Simulation summary

| Formula | Symmetry | Case | Functional | Remark | Result |
|---|---|---|---|---|---|
| trigonal Sn4S3Se2Te3 | P3m1, No. 156 | neutral antisite S on the Sn sublattice (site 1 of 4), 36 atoms per supercell, pure elements as reference | r2SCAN+SOC | doubtful: it includes the strain energy of another functional's geometry | formation energy 1.34 eV |
| orthorhombic Ag14NiCo | Cmmm, No. 65 | - | PET-OMat-S (machine-learned potential) | - | bulk modulus 96 GPa |
| rhombohedral perovskite CuLaO3 | - | substitutional Ta on the Cu site, 1 of 8 replaced | r2SCAN+SOC | - | density of states within about 0.4 eV of the Fermi level 0.254 states/eV per atom |
| rhombohedral As4Se3 | R-3m, No. 166 | substitutional Si on the As site (3-fold site), 1 of 28 replaced | rVV10 | - | substitution energy 0.62 eV |
| rhombohedral Al3Cu2Ag2 | R3m, No. 160 | - | r2SCAN meta-GGA | - | lattice constant a 2.834 Å; lattice constant c 45.08 Å |
| CuSO4 | - | 2D slab | r2SCAN+D3(BJ)-ATM | - | largest spin moment on one atom 0.670 μB |
| tetragonal Al2Ga3As2Sb3 | I-4m2, No. 119 | substitutional Zn on the Ga site (next to 4 Sb), 1 of 9 replaced | HSE06 hybrid DFT | - | calculated widest gap near the Fermi level 0.764 eV; calculated gap between filled and empty levels 0.000 eV |
| monoclinic Pd2AsSe | P2_1/c, No. 14 | neutral Se self-interstitial, 32-atom simulation cell | rSCAN | - | density of states within about 0.4 eV of the Fermi level 0.443 states/eV per atom |